Computed values

Q: What does r²SCAN, from the elastic constants give for calcite LuBO3 (R-3c)?
A: The polycrystalline longitudinal sound velocity is 6.07 km/s, the polycrystalline transverse sound velocity is 3.19 km/s and the Debye temperature θ$_{D}$ calculated from elastic constants is 465 K.

Task: estimate the r²SCAN+rVV10, from the elastic constants result for Mo$_{2}$AsTe$_{4}$ (P$\bar{3}$m1).
Answer: polycrystalline longitudinal sound velocity 3.23 km/s, polycrystalline transverse sound velocity 1.98 km/s and Debye temperature θ$_{D}$ calculated from elastic constants 207 K